According to ωB97M-V//r2SCAN+rVV10, an inhibitor layer of aniline (bound by aniline + OH* → C6H6N* + H2O) on GaN(0001), with OH on three in four of the top Ga atoms and H2O on the rest (1.05 nm² cell) (remark: r2SCAN+rVV10 missed its lab check on layers' densities and losses; sensitive to the site; some protons have moved; the slab has a lower form; this layer may not form) has a number of molecules per unit area at saturation (until sites run out or further molecules gain over 0.5 eV less than the first) of 2.9 molecules per nm². According to optB88-vdW//r2SCAN+rVV10, an inhibitor layer of acetic acid (bound by AcOH → C2H3O2* + ½ H2) on bare cubic-phase TaN(100) with a distortion (supercell area of 1.54 nm²) (remark: r2SCAN+rVV10 missed its lab check on layers' densities and losses; its electronic state is in doubt; r2SCAN+rVV10's magnetism here may be an artefact) has a number of molecules per unit area at saturation (until sites run out or further molecules gain over 1.3 eV less than the first) of 5.2 molecules per nm². According to RPBE//r2SCAN+rVV10, an inhibitor layer of 3-hexyne (bound by hexyne + H* → C6H11*) on TiN(111) capped by 1 ML O in the next-layer N positions, with one in three O bearing H (supercell area of 1.62 nm²) (remark: r2SCAN+rVV10 missed its lab check on layers' densities and losses) has a number of molecules per unit area at saturation (until sites run out or further molecules gain over 0.5 eV less than the first) of 2.5 molecules per nm². At the r2SCAN+rVV10 level, an inhibitor layer of bis(dimethylamino)dimethylsilane (bound by SiMe2(NMe2)2 + H* → SiC4H12N* + C2H7N) on model of the native oxide film on cobalt, wurtzite CoO(0001) with bridging OH at a surface density of 5.7 nm⁻² (supercell area of 1.40 nm²) (remark: this method missed its lab check on layers' densities and losses; this form may be reached only by further steps) shows a number of molecules per unit area at saturation (until sites run out or further molecules gain over 0.5 eV less than the first) of 2.8 molecules per nm². At the r2SCAN+rVV10 level, an inhibitor layer of octylphosphonic acid (bound by OctPO3H2 + NH2* → PC8H18O3* + NH3) on non-crystalline Si3N4 with 4.3 surface NH2 and 4.3 surface NH per square nanometer (supercell area of 1.16 nm²) (remark: this method missed its lab check on layers' densities and losses; one patch of a glass that a learned potential made; the slab has a lower form) shows a number of molecules per unit area at saturation (until sites run out or further molecules gain over 0.9 eV less than the first) of 4.3 molecules per nm². At the r2SCAN+rVV10 level, an inhibitor layer of (dimethylamino)trimethylsilane (bound by SiMe3(NMe2) + H* → SiC3H9* + C2H7N) on monoclinic HfO2(-111) hydroxylated to 2.3 OH/nm² at terminal sites and 2.3 OH/nm² at bridging sites (supercell area of 1.31 nm²) (remark: this method missed its lab check on layers' densities and losses) shows a number of molecules per unit area at saturation (until sites run out or further molecules gain over 0.5 eV less than the first) of 3.1 molecules per nm². At the r2SCAN+rVV10 level, an inhibitor layer of 3-hexyne (bound by hexyne → C6H10*) on disordered RuO2 layer on Ru(0001), with 3.8 OH per nm² (a model of ruthenium's native oxide) (1.57 nm² cell) (remark: this method missed its lab check on layers' densities and losses; one more molecule would fit; one patch of a glass that a learned potential made) shows a number of molecules per unit area at saturation (until sites run out or further molecules gain over 0.5 eV less than the first) of 0.6 molecules per nm². At the RPBE//r2SCAN+rVV10 level, an inhibitor layer of butanethiol (bound by BuSH → C4H9S* + ½ H2) on bare W(110) surface (supercell area of 1.48 nm²) (remark: r2SCAN+rVV10 missed its lab check on layers' densities and losses) shows a number of molecules per unit area at saturation (until sites run out or further molecules gain over 2.0 eV less than the first) of 6.1 molecules per nm².